TaPd3 (space group Pmmn) / PET-OMat-S (machine-learned potential) (remark: without LO-TO splitting) / top optical phonon: 219 cm-1
Ge$_{3}$P$_{4}$ (space group P$\bar{4}$3m, no. 215) / GGA-PBEsol / shear modulus (Hill average): 43.42 GPa / Young's modulus (Hill average): 105.0 GPa / elastic constant C11: 104.5 GPa / elastic constant C12: 37.96 GPa / elastic constant C44: 51.90 GPa / Poisson's ratio (Hill average): 0.209
Al3B2N3As2 (space group R3m) / r²SCAN / density of states within about 0.2 eV of the Fermi level: 0.128 states/eV per atom
B19 AuTi (space group Pmma, no. 51), +1.5% axial strain in the [010] direction / LDA / calculated band gap: 0.00 eV